First-principles data

MACE-MPA-0+D3(BJ) (machine-learned potential) run on In2AlGaO6 [Cm] finished: polycrystalline transverse sound velocity = 3.226 km s⁻¹, elastic Debye temperature θD = 465.7 K
LDA run on Cs3RbAu4 [Im-3m] finished: polycrystalline transverse sound velocity = 1.068 km s⁻¹, elastic Debye temperature θD = 111.3 K
PET-MAD-S 1.6 (machine-learned potential) run on NaLi5Cl4Br2 [C2/m] finished: polycrystalline transverse sound velocity = 2.615 km s⁻¹, elastic Debye temperature θD = 324.0 K
rigid-ion Morse (force field) run on MgZnSn2O6 [R3] finished: polycrystalline transverse sound velocity = 3.501 km s⁻¹, elastic Debye temperature θD = 518.9 K
PET-OMat-S (machine-learned potential) run on SiGe5C2 [P-42m] finished: polycrystalline transverse sound velocity = 3.416 km s⁻¹, elastic Debye temperature θD = 438.4 K
PBE+D3 run on CsRb3Cl2Br2 [I4/mmm] finished: polycrystalline transverse sound velocity = 1.440 km s⁻¹, elastic Debye temperature θD = 136.1 K
GFN1-xTB (tight binding) run on MgZnGa4O8 [F-43m] finished: polycrystalline transverse sound velocity = 2.694 km s⁻¹, elastic Debye temperature θD = 400.2 K
PBE run on Y4BiSb3 [Pm-3m] finished: polycrystalline transverse sound velocity = 2.343 km s⁻¹, elastic Debye temperature θD = 248.4 K
MACE-MPA-0 (machine-learned potential) run on Sn3PbSi4C5Ge3 [Pm] finished: polycrystalline transverse sound velocity = 2.416 km s⁻¹, elastic Debye temperature θD = 311.0 K
PET-OMat-S (machine-learned potential) run on YAlSc8N10 [Cmmm] finished: polycrystalline transverse sound velocity = 5.744 km s⁻¹, elastic Debye temperature θD = 832.7 K
MACE-MPA-0 (machine-learned potential) run on MgCd2ZnS2O2 [Amm2] finished: polycrystalline transverse sound velocity = 2.164 km s⁻¹, elastic Debye temperature θD = 269.0 K
PET-OMat-S (machine-learned potential) run on Mg4Si3GeN8 [P1] finished: polycrystalline transverse sound velocity = 5.453 km s⁻¹, elastic Debye temperature θD = 806.1 K